First-principles data

| compound | system | functional | remark | impurity segregation energy at its preferred segregation site, relative to its preferred site in bulk ruthenium (negative if bound) [eV] |
|---|---|---|---|---|
| Zn at the (11$\bar{2}$1)[1$\bar{1}$00] symmetric tilt grain boundary in hcp Ru | 1.19 solute atoms/nm² | r2SCAN meta-GGA | this method missed its lab check | -0.61 |